| formula | system | method | remark | Q_Bader of O (ground state) [e] | QTAIM charge of O in the presence of the core hole, including the hole's charge [e] |
|---|---|---|---|---|---|
| α-cristobalite SiO2(101) with 4.9 Q³ silanols/nm² | surface O atom (bonded to H and Si, and to W of the adsorbate; donating an H bond to O; 0.1 Å below the adsorbate-free surface's top heavy atom) beside the adsorbed product of the step O-WCl4* + H2O → O-WCl3(OH)* + HCl (earlier: WCl5 binds at O-H and loses Cl as HCl), adsorbate coverage of 0.61 per nm² | r²SCAN on r²SCAN+rVV10 geometries | the product may have lower forms | -1.46 | -0.91 |